Calculated properties

With DFT-HSE06, we obtain for hydrogen interstitial defect in a-In-Sn-O, In/Sn = 5/1 (remark: a learned potential made the glass; probably too shallow; leaves out levels buried in the valence band) a standard deviation among sites of the filled Kohn-Sham level of hydrogen, charge state -1 of 0.22 eV.
With optB88-vdW//rev-vdW-DF2, we obtain for the surface reaction CH<sub>3</sub>CH<sub>2</sub>I_ads → CH<sub>3</sub>CHI_ads + H_ads on Mo(110) with 5.3 × 10¹⁴ cm⁻² of preadsorbed Br (supercell area of 1.12 nm²) (remark: the same calculation in rev-vdW-DF2 missed its lab check on clean surfaces' barriers; an adsorbed state may be short-lived; the layer rearranges into a higher form than its reference, and a lower one may exist; the path may rise further; only an estimate, as no saddle converged; further bonds break past the saddle; the top lies below the separated reactants or products) a reverse activation energy relative to the separately adsorbed products of -1.86 eV.